{"formula": "ordered Hf0.5Zr0.5O2", "sg": "#7", "case": "complex of La at the Zr position and a vacancy on the O sublattice (La(Zr)–V(O)), at an O site coordinated by 1 Hf and 2 Zr (mean distance 2.11 Å), magnetic moment 1 μB in charge state 0 and 0 μB in charge state -1", "xc": "r²SCAN", "remark": "such values missed their lab check", "lattice relaxation energy in charge state 0, starting from the relaxed structure of charge state -1 [eV]": 0.78, "HR factor, q = 0, starting at the q = -1 geometry": 19, "effective vibrational energy ħΩ of the charge 0 state along the 0/-1 configuration coordinate [meV]": 32, "lattice relaxation energy in charge state -1, starting from the relaxed structure of charge state 0 [eV]": 0.71, "HR factor, q = -1, starting at the q = 0 geometry": 17, "effective vibrational energy ħΩ of the charge -1 state along the 0/-1 configuration coordinate [meV]": 31}
{"formula": "amorphous Ga2O3", "case": "Ga atom (bonded to 5 O; 2.81 Å from the defect) at interstitial H (charge -1; as a hydroxyl; nearest metals Ga at 2.4 Å, Ga at 2.5 Å, Ga at 2.7 Å, Ga at 2.7 Å and Ga at 2.8 Å)", "xc": "r²SCAN", "remark": "not checked against measurements; a learned potential made the glass; metals trap two of the electrons; without the cell's charged background, about 0.2 eV higher per unit of positive charge; with the core hole its sign may differ", "initial-state Ga 1s binding energy relative to the average for gallium in the defect-free film [eV]": -0.05, "Ga 1s BE shift (initial state only, same atom, defective minus pristine) [eV]": 0.07}
{"formula": "amorphous In-Zn oxide (In:Zn = 1:5)", "case": "O atom (bonded to 2 In and 2 Zn; 3.12 Å from the defect) at two interstitial H from a split H2 (charge 0; as one H on metal and a hydroxyl; the metals nearest to either H are Zn at 1.7 Å, Zn at 1.7 Å, Zn at 2.3 Å, Zn at 2.4 Å and Zn at 2.6 Å)", "xc": "r²SCAN", "remark": "such values missed their lab check; a learned potential made the glass", "electric quadrupole coupling constant C_Q of the O-17 nucleus [MHz]": 2.56, "quadrupolar asymmetry parameter ηQ": 0.82}
{"formula": "baddeleyite-type hafnium dioxide", "case": "complex of Ba at the Hf position and S at the O position (Ba(Hf)–S(O)), charge +1, spin 1/2, on the O site with 3 Hf at a mean 2.08 Å, about C1 symmetry, nucleus: Hf with 6 O at 2.02 to 2.22 Å and 1 S at 2.48 Å, 2.48 Å from the atom with the most spin", "xc": "HSE06", "remark": "this charge is never the stable one", "integrated spin magnetization in the atom's Voronoi volume [electrons]": 0.003, "PAW-sphere p spin population of the atom [electrons]": -0.001}
{"formula": "non-crystalline In–Ga–Zn oxide with [In]:[Ga]:[Zn] = 1:2:1", "case": "O atom (bonded to 2 In and 2 Ga; 3.96 Å from the defect) at interstitial H (charge +1; as a hydroxyl; nearest metals Ga at 2.4 Å, Zn at 2.6 Å, Ga at 2.7 Å, Ga at 3.3 Å and In at 3.4 Å)", "xc": "r²SCAN", "remark": "not checked against measurements; a learned potential made the glass; without the cell's charged background, about 0.2 eV higher per unit of positive charge; with the core hole its sign may differ", "initial-state O 1s binding energy relative to the average for oxygen in the defect-free film [eV]": 0.28, "O 1s BE shift (initial state only, same atom, defective minus pristine) [eV]": 0.08}
{"formula": "amorphous SiO2 with 4.1 OH per nm²", "case": "band of the antisymmetric C-H stretch of CH2 bonded to two C (one mode per cell) at the reacting site before the step O-H* + O-Ru(EtCp)* → (O)2Ru* + EtCpH (earlier: Ru(EtCp)(dmpd) binds at O-H and loses dmpd as Hdmpd; dmpd = 2,4-dimethylpentadienyl), 1.5 nm² cell", "xc": "r²SCAN+rVV10", "remark": "such values missed their lab check in r2SCAN+rVV10; one small patch, and a learned potential made the glass", "harmonic vibrational wavenumber ν̃ [1/cm]": 3049, "band position with Morse anharmonic correction [1/cm]": 2919, "harmonic frequency ω of the deuterated analog (D for H) [1/cm]": 2256}
{"formula": "rhombohedral perovskite lanthanum aluminum oxide", "case": "Mg at the Al position (Mg(Al)), spin magnetic moments of 1 and 0 μB in charge states 0 and -1, respectively", "xc": "HSE06", "remark": "such values missed their lab check", "effective vibrational energy ħΩ of the charge 0 state along the 0/-1 configuration coordinate [meV]": 26, "lattice relaxation energy in charge state -1, starting from the relaxed structure of charge state 0 [eV]": 1.26, "HR factor, q = -1, starting at the q = 0 geometry": 31, "effective vibrational energy ħΩ of the charge -1 state along the 0/-1 configuration coordinate [meV]": 34, "emission linewidth at 0 K for electron capture by the 0 charge state [eV]": 0.61}
{"formula": "non-crystalline In–Ga–Zn oxide with [In]:[Ga]:[Zn] = 1:3:6", "case": "O atom (bonded to 2 Ga and 1 Zn at 1.84 to 1.96 Å), pristine, quenched model 6", "xc": "r²SCAN with semicore states", "remark": "such values missed their lab check; a learned potential made the glass", "electric quadrupole coupling constant C_Q of the O-17 nucleus [MHz]": 5.35}
{"formula": "single N atom inserted into amorphous W36Si14N50", "case": "single-cell value, topmost saddle of the optimal percolation path, neighbors W (1.78 Å), W (1.95 Å), W (2.42 Å)", "xc": "r²SCAN", "remark": "a learned potential made the glass", "Bader charge QB of nitrogen [e]": -1.29, "approximate partial atomic volume of nitrogen [Å^3]": 14.4, "largest single-atom displacement in the host matrix (species: N) [angstrom]": 0.78}
{"formula": "zinc blende Ge0.5Si0.5", "case": "Cr in an interstitial position (Cr(i)), ordered structure, charge state +1, 5 unpaired electrons, free-carrier scattering neglected, defect concentration 1 × 10²⁰ cm⁻³", "xc": "r²SCAN + T-matrix and Boltzmann transport", "remark": "this method missed its lab check on dopants that give free carriers; leaves out scattering by the defect's spin or reorientation; the real, disordered material conducts heat much less well", "lattice thermal conductivity suppression (1 − κL/κL,0) at room temperature [%]": 53, "defect-induced thermal resistivity at room temperature [m K/kW]": 8.7}
{"formula": "the reaction 1/2 Pt(s) + PtF6(g) → 3/2 PtF4(s)", "xc": "r²SCAN+rVV10//rev-vdW-DF2", "remark": "this method missed its lab check, putting depositions too far uphill", "ΔE_rxn (electronic) [eV]": -2.85, "free energy change of the reaction at 200 °C, 1 bar of each gas [eV]": -1.74, "free energy change of the reaction at 300 °C, 1 bar of each gas [eV]": -1.52, "free energy change of the reaction at 400 °C, 1 bar of each gas [eV]": -1.31}
{"formula": "thermal ALD of NiSi on Ni/Si-terminated NiSi(010) (axes b < a < c) from NiCl2, then Si2Cl6, then H2", "case": "doses: 10 Pa for 2 s then 100 Pa for 10 s then 100 Pa for 10 s, with 5 s purges", "xc": "a mean-field microkinetic model on rev-vdW-DF2 (worse than guessing on published processes)", "remark": "this model missed its lab check; growth may be false or begin too cold, as the functionals may put it too far downhill; growth from the precursor alone may be false; saturation is unsure, as dense layers rebuild the surface; unlimited, CVD-like growth from an endless supply of gas, off the film's composition; the amount may depend on the film's assumed reach", "net per-cycle Ni growth at 400 °C [atoms/nm²]": 38, "net per-cycle Si growth at 400 °C [atoms/nm²]": 20}
{"formula": "BiSbTe3", "sg": "#10", "case": "Pt at the Bi position (Pt(Bi)), alloy with ordered site occupancies", "xc": "r²SCAN+rVV10 with HSE06 band edges", "remark": "an unsure finite-size correction; a charge may not be stable; this method missed its lab check on levels", "zero-phonon line (ZPL) for hole capture at q = 0 [eV]": 0.36}
{"formula": "lone Ni adatom at a square-microfaceted A step on Pd(111)", "xc": "PBEsol", "energy change on moving from the terrace to the foot of the step [eV]": -0.926}
{"formula": "vacancy-mediated diffusion of substitutional P paired with a vacancy on the Al sublattice along the Σ3 (112)[1-10] symmetric tilt boundary of CsCl-type IrAl", "xc": "r²SCAN", "remark": "not checked against measurements", "Em along [1-10] [eV]": 2.92, "Em along [11-1] [eV]": 3.36, "excess migration barrier over bulk for the easiest direction [eV]": 0.29, "migration barrier in the easiest direction minus the bulk's, plus the segregation energy [eV]": -0.82}
{"formula": "pristine Ru(0001) slab", "case": "band of the rock of CH3 bonded to three Ru (2 modes per cell) at the reacting site before the step Me* → CH2* + H* (earlier: Me is adsorbed alone), 1.0 nm² surface cell", "xc": "r²SCAN+rVV10", "remark": "such values missed their lab check in r2SCAN+rVV10", "ω_harm (intensity-weighted mean) [1/cm]": 455, "harmonic frequency ω of the deuterated analog (D for H) [1/cm]": 341}
{"formula": "a 5-layer stack of WS2 in AbA CaC AbA BcB CaC stacking", "case": "sites lettered from the bottom, anions in capitals", "xc": "rev-vdW-DF2", "remark": "not checked against measurements; this method probably binds layers somewhat too strongly", "interlayer binding energy per van der Waals gap [meV/Å²]": 22.54}
{"formula": "indium gallium oxide (amorphous, 1 In per 1 Ga)", "case": "O atom (bonded to 2 In and 1 Ga at 1.81 to 2.03 Å), pristine, quenched model 7", "xc": "LAK on r²SCAN geometries", "remark": "such values missed their lab check; a learned potential made the glass", "electric quadrupole coupling constant C_Q of the O-17 nucleus [MHz]": 4.44}
{"formula": "step SiH2I2* → SiHI2* + H* on I-precovered CsCl-type RuSi(110) (Ru/Si termination, 5.1 I nm⁻²)", "case": "supercell area of 0.97 nm²", "xc": "rev-vdW-DF2", "remark": "this method missed its lab check on clean surfaces' barriers", "barrier height from the adsorbed reactant to the transition state [eV]": 0.55, "transition-state level on the energy profile, with the gas-phase reactant as zero [eV]": 0.02}
{"formula": "O vacancy near the interface of SiO2 on the polar faces of GaN", "case": "2.5 Å into amorphous SiO2 from interface 1 (Ga face, (0001), of GaN)", "xc": "r²SCAN", "remark": "one site in one model; a metastable level in HSE06; the same calculation in HSE06 missed its lab check", "(+1/0) charge transition level above the VBM of GaN [eV]": 0.35}
{"formula": "hydrogen transfer to the surface (SiH4* → SiH3* + H*) on tetragonal WSi2(112) with Si termination and an initial Si adatom density of 14.5 nm⁻²", "case": "supercell area of 1.24 nm²", "xc": "r²SCAN+rVV10//rev-vdW-DF2", "remark": "not checked against measurements; the surface itself rearranges; the layer rearranges into a lower form than its reference; an adsorbed state may be short-lived; the search may have missed a lower arrangement of the layer", "ΔE_rxn (species adsorbed separately) [eV]": -1.42}
{"formula": "exit-channel complex of the gas-phase RuHCl(CO)3 + AlH3 → RuH2(CO)3 + AlH2Cl ligand exchange", "case": "singlet state", "xc": "ωB97X-D3(BJ)", "ΔS(298 K, 1 bar) relative to separated reactants [J/(mol K)]": -159.2, "r(Ru–Al) for the extra bond linking the two reactants [angstrom]": 2.47, "Mayer bond order (MBO) of the additional Ru–Al bond linking the reactants": 0.58, "r(Ru–H) for the extra bond linking the two reactants [angstrom]": 1.76, "Mayer bond order (MBO) of the additional Ru–H bond linking the reactants": 0.46, "total Hirshfeld charge of the reactant 1 fragment [e]": -0.01}
{"formula": "monoclinic zirconium oxide", "case": "complex of La at the Zr position and La at the Zr position (La(Zr)–La(Zr)), charge -1, spin 1/2, about C1 symmetry, nucleus: La with 7 O at 2.25 to 2.44 Å, part of the defect, 4.38 Å from the atom with the most spin", "xc": "DD-PBE0 on HSE06 geometries", "remark": "this charge is never the stable one; the isotropic part lacks core polarization", "isotropic hyperfine constant a_iso of ¹³⁹La [MHz]": 9.69, "axial component T of the ¹³⁹La A-tensor (A∥ = a_iso + 2T) [MHz]": 3.48}
{"formula": "monoclinic HfO2(010) between TiN(001) electrodes with 3.7 more O per nm²", "case": "O atom (bonded to 1 Ti at 1.87 Å and 2 Hf at 2.07 to 2.27 Å; 2.0 Å from the defect's centre; 2.1 Å into the monoclinic HfO2(010) from the electrode's outer plane) at a Ti vacancy (in the electrode's outer plane) in a stack", "xc": "LAK ΔSCF on r²SCAN geometries", "remark": "atoms' shifts narrowly missed their lab check; one small model of the interface; includes a wider rearrangement of the stack; atoms move off their sites; the shift's zero is unsure by a few tenths of an eV", "oxygen 1s core-electron binding energy relative to its average between 3 and 5.5 Å from the metal in defect-free monoclinic HfO2(010) [eV]": 0.05}
{"formula": "gaseous WH4", "case": "name: tungsten tetrahydride", "xc": "binary-encounter-Bethe (BEB) theory on G0W0 levels//ωB97X-D3(BJ)", "remark": "not checked against measurements", "total electron ionization cross section at 70 eV [Å²]": 7.95, "total electron ionization cross section at 100 eV [Å²]": 7.49, "total electron ionization cross section at 200 eV [Å²]": 5.71, "total electron ionization cross section at 500 eV [Å²]": 3.27, "total electron ionization cross section at 1000 eV [Å²]": 1.96}
{"formula": "pseudomorphic Al0.25Ga0.75N on GaN(0001)", "case": "Ga atom (bonded to 4 N at 1.95 to 1.96 Å; 3.4 Å from the defect's centre; 4.2 Å into the Al0.25Ga0.75N from the interface at the Ga face (0001) of GaN) (the lower in binding energy of 2 such) at interstitial H (charge +1; 5.3 Å into the Al0.25Ga0.75N from the interface at the Ga face (0001) of GaN) in a stack", "xc": "HSE06 ΔSCF", "remark": "atoms' shifts narrowly missed their lab check; one small model of the interface; the alloy is an ordered stand-in", "Ga 2p core-level shift relative to the same atom in the defect-free structure [eV]": 0.32}
{"formula": "polar orthorhombic (Pca21) Hf0.5Zr0.5O2 with Sn on 6.25% of the cation sites", "case": "(001) film at +2% biaxial strain, one quasi-random Hf15Zr15Sn2O64 cell, uniform polarization reversal with oxygen crossing the cation planes, through Pbcm", "xc": "PBEsol", "remark": "not checked against measurements", "energy barrier for polarization reversal [meV per formula unit]": 160.3, "E_reversed − E_initial (dopants fixed in place) [meV per formula unit]": 0.7, "switched charge density along c divided by two (Ps) [μC/cm2]": 73.2}
{"formula": "gaseous LaEt3⁻", "case": "doublet, anion of: triethyllanthanum", "xc": "ωB97X-D3(BJ)", "Hirshfeld atomic charge of La [e]": 0.19, "Hirshfeld charge of each ethyl fragment [e]": -0.39, "Hirshfeld spin density on La": 0.91, "Hirshfeld spin population on each ethyl ligand": 0.03}
{"formula": "CuCl surface with (110) orientation", "case": "ligand transfer Cl* + HBr → Br* + HCl, which hands Br to a top Cu atom (originally bonded to 3 Cl), 1.60 nm² supercell", "xc": "r²SCAN+rVV10", "remark": "the whole slab distorted, so it may not be the real surface", "ΔZPE of activation from the adsorbed state [eV]": -0.04, "ZPVE correction to the saddle-point energy relative to isolated reactants [eV]": 0.00, "zero-point energy correction to the pre-reaction adsorption energy [eV]": 0.04, "difference in zero-point vibrational energy between the separated products and the separated reactants [eV]": 0.01}
{"formula": "O interstitial close to the Si(001)/Al2O3 interface", "case": "1.9 Å into the Si from interface 2, the lower (001) face of Si against Al2O3, bonded to 2 Si at charge 0, bonded to 2 Si at charge -2, Fermi level at the VBM of Si, against O2 molecules", "xc": "HSE06", "remark": "one site in one model; its rebonding leaves an atom further out short of a bond; its depth differs with its charge; not checked against measurements", "ΔHf (q = -1) [eV]": -1.90}
{"formula": "alpha-quartz GeO2", "sg": "P3121", "case": "Y on Ge's site next to Y on Ge's site, charge -1, spin 1/2, about C1 symmetry, nucleus: Ge with 4 O at 1.73 to 1.77 Å, 2.81 Å from the atom with the most spin", "xc": "PBEsol on HSE06 geometries", "remark": "this charge is never the stable one; the isotropic part lacks core polarization", "isotropic hyperfine coupling A_iso of the ⁷³Ge nucleus [MHz]": 1.73, "b(⁷³Ge) (hyperfine tensor with A∥ = a + 2b) [MHz]": 0.05}
{"formula": "ordered Ga0.875Al0.125As", "sg": "#216", "case": "Mo at the Ga position (Mo(Ga)), alloy with ordered site occupancy, 4a crystallographic site with 4 adjacent arsenic atoms, 2.46 Å away on average, μi set to the energy per atom of each pure element", "xc": "HSE06", "remark": "a hybrid suits this metal reservoir poorly; not checked against measurements", "midgap formation energy [eV]": 2.71, "favored charge state for the Fermi level at the gap center [e]": 1, "E_form at the VBM (q = +1) [eV]": 1.97, "E_form at the VBM (q = 0) [eV]": 2.92, "E_form at the VBM (q = -1) [eV]": 4.12}